K<sub>2</sub>CuIn<sub>3</sub>Se<sub>6</sub> (C2/c, #15) by HSE06+D3 (remark: it relaxed far from the starting structure) → calculated E<sub>g</sub> 1.98 eV
NaB15 (Imma) by optB88-vdW → calculated E<sub>g</sub> 0.00 eV
Bi2Fe4O9 (Pbam) by HSE06, corrected for spin-orbit coupling → calculated E<sub>g</sub> 3.57 eV; vs lab value: optical gap = 2.13 eV (mullite-type, powder, direct transition, calcined above 873 K, diffuse reflectance)
Ba<sub>6</sub>BiB<sub>3</sub>S<sub>12</sub> (P2<sub>1</sub>/c, #14), geometry: r2SCAN-rVV10 by G0W0 from HSE06 → calculated E<sub>g</sub> 4.19 eV